Task: estimate the r2SCAN+rVV10 result for Ag/Mo(110) (single adatom).
Answer: distance to the nearest Mo atom (at the easiest hop's saddle) 2.70 Å, height above the clean surface's outermost atom (at the easiest hop's saddle) 2.29 Å, Bader charge (at the easiest hop's saddle) -0.21 e and magnitude of its Hirshfeld spin moment (at the easiest hop's saddle) 0.00 μB